Calculated properties

Within DFT (r2SCAN), Y6CS5 (space group C2/m, No. 12) is found to have a plasma energy of 4.38 eV, a root-mean-square Fermi velocity of 6.63 ×10⁵ m/s, a ρ_0 × λ of 17.7 ×10⁻¹⁶ Ω m², a plasma frequency along the direction where it is lowest of 4.08 eV, a largest principal value of ω_p of 4.55 eV and a figure of merit ρλ along the optimal transport axis of 16.4 ×10⁻¹⁶ Ω m². Within DFT (r2SCAN), YMgPd4Al2 (space group R-3m) is found to have a plasma energy of 5.58 eV, a root-mean-square Fermi velocity of 6.92 ×10⁵ m/s, a ρ_0 × λ of 11.8 ×10⁻¹⁶ Ω m², a plasma frequency along the direction where it is lowest of 4.82 eV, a largest principal value of ω_p of 5.93 eV and a figure of merit ρλ along the optimal transport axis of 10.7 ×10⁻¹⁶ Ω m².